Formula; Symmetry; Theory; Calculated band gap [eV]
Cs2PdH4; I4/mmm; HSE06; 3.66